crystal	space group	functional	elastic constant C44 [GPa]	Poisson's ratio (Hill average)	longitudinal speed of sound in a polycrystal [km/s]	transverse speed of sound in a polycrystal [km/s]	elastic Debye temperature [K]
Ti2Ta5	I4/mmm	SevenNet-l3i5 (machine-learned potential)	18.47	0.434	3.613	1.232	159.5
La6In2Al	P-62m	PET-MAD-S 1.6 (machine-learned potential)	19.47	0.344	3.224	1.573	164.0
TlMnVCl6	P312	SevenNet-0 (machine-learned potential)	6.59	0.358	3.137	1.477	162.5
MgRuCoSi	F-43m	GGA-PBEsol	90.84	0.291	6.688	3.632	524.2